First-principles data

compound & symmetry & system & functional & remark & result \\
\hline
spinel Cu2GeO4 & - & (112) surface plane, half a layer of O termination above half a layer of Cu, half a layer of O and O, from the bulk band edges & DFT-r2SCAN & - & EA 5.33 eV \\
BaRu2Ge2 & Fddd & (111) surface, ending in Ba over Ge & DFT-r2SCAN & - & outward displacement of the outermost Ba atoms relative to the slab centre -0.06 angstrom \\
Fe7Al & I4/mmm & dilute Mn dopant & DFT-r2SCAN & it replaces Fe; with a chemical potential of 0.0 eV for the replaced atom & solution enthalpy referenced to the pure solute element 0.27 eV \\
h-BN & P63/mmc & vacancy of B next to a vacancy of N & PBE0 & - & (0/-) acceptor level above the valence band 2.43 eV \\
Ba4TiSb4 & P42/nmc & interstitial Ti & r2SCAN+rVV10 with HSE06 band edges & - & zero-phonon energy for hole capture at a centre of charge +1 0.75 eV; d_FC (hole capture, initial charge state +1) 0.08 eV; PL peak position for radiative hole capture by the +1 charge state 0.68 eV; emission bandwidth at 300 K for hole capture by a center of charge +1 0.15 eV \\
Ga2AlN3 & Imm2 & interstitial H, in the growth that favours it most & r2SCAN with HSE06 band edges & - & defect formation energy at the valence band maximum (q = +1) 0.04 eV; defect formation energy at the valence band maximum (q = 0) 3.68 eV; defect formation energy at the valence band maximum (q = -1) 5.62 eV \\
C4H3KN2O4 & C2/c & (001) surface plane, O termination above K, from the bulk band edges & DFT-HSE06 & - & E_vac − E_VBM 6.28 eV \\
rock-salt potassium bromide & - & neutral Br monovacancy, q=0, unpaired electrons: 1 & DFT-HSE06 & this method missed its lab check & formation energy referenced to half an isolated Br2 molecule 4.31 eV \\
Ca2Al2Sn2O9 & Pbcn & N-for-O substitution, Wyckoff 4c, x = 0, y = 0.47, z = 0.25, in the chemical potential limit that most favors the defect & r2SCAN with HSE06 band edges & - & defect formation energy E^f for a mid-gap Fermi level 2.81 eV \\
Os2Si3 & Pbcn & Os vacancy, site 4c at 0 0.04 0.25 & r2SCAN with HSE06 band edges & further charges may be stable & zero-phonon energy for hole capture at a centre of charge 0 0.85 eV; d_FC (hole capture, initial charge state 0) 0.25 eV; mean phonon energy E_ph for capture of a hole by the 0 charge state 37 meV; Huang–Rhys factor S (lower bound, hole capture, q = 0) 6.8; classical hole capture barrier (q = 0) 0.35 eV; PL peak position for radiative hole capture by the 0 charge state 0.60 eV \\
α-gallium oxide & R-3c & Zn-for-Ga substitution & DFT-HSE06 & - & zero-phonon line (ZPL) for electron capture at q = 0 3.84 eV; reorganization energy for electron capture by the q = 0 defect 0.72 eV; avg. phonon energy (e⁻ capture at q = 0) 63 meV; lower bound on the electron–phonon coupling strength (Huang–Rhys S) for electron capture at defect charge 0 11.4; classical ΔE_b for nonradiative electron capture at charge 0 3.39 eV; vertical emission energy for radiative electron capture by the 0 state 3.12 eV \\
hexagonal La2O3 & P-3m1 & Zr on La's site next to a vacancy of La & DFT-HSE06 & a level of Zr_La(0) may be missing & E_b (isolated defects minus complex) for Zr_La^{0} + V_La^{3-} -> (Zr_La-V_La)^{3-} 0.41 eV \\